Calculated properties

Formula, Space group, System, Method, Electron affinity [eV]
La4As2O3S6, Iba2, "(010)-oriented surface, terminated by a half layer of O over LaS, from the bulk band edges", HSE, 2.99